Simulation summary

aluminum, slab cut parallel to the (110) plane, film thickness ~7 Å by DFT-PBEsol → density of states N(E) averaged over approximately EF ± 0.2 eV 0.400 states/eV per atom